* isolated neutral Zr–Ag atom pair, different orbitals for different spins, lowest state found: scalar-relativistic PBE0 (remark: unlike r2SCAN's) number of unpaired electrons (nα − nβ) at r = 0.4 Å 1, number of unpaired electrons (nα − nβ) at r = 0.45 Å 3
* isolated neutral Zn–Ru atom pair, different orbitals for different spins, lowest state found: scalar-relativistic r2SCAN number of unpaired electrons (nα − nβ) at r = 2.2 Å 4, number of unpaired electrons (nα − nβ) at r = 2.4 Å 4